Compound & System & Method & Remark & Bader atomic charge of Mg [e] & Overall QTAIM (Bader) charge of the ligands [e] & Outward movement of the Mg atom [angstrom] & Length of the shortest bond between Mg and a surface atom [angstrom] & Nb(Mg–surface), remaining \\
\hline
unpassivated MgO(100) surface & top Mg atom (originally bonded to 5 O) carrying 2 OiPr (the surface has 2 H on its O atoms), periodic surface cell, 1.41 nm² in area & r2SCAN+rVV10 & a state may be metastable & 1.74 & -1.72 & 1.17 & 1.99 & 2 \\